Simulation summary

We ran r2SCAN+rVV10 on a (10-10)-cut slab of B4 (wurtzite, P63mc) GaN with 5 cationic layers and vacuum on both sides (without adsorbed species) (remark: not checked against measurements) and found that its surface stress along the cell's 3.19 Å edge (positive if tensile) is -1.95 N/m, its surface stress perpendicular to the cell's 3.19 Å edge (positive if tensile) is -1.16 N/m and its magnitude of the shear surface stress along the cell's 3.19 Å edge is 0.00 N/m.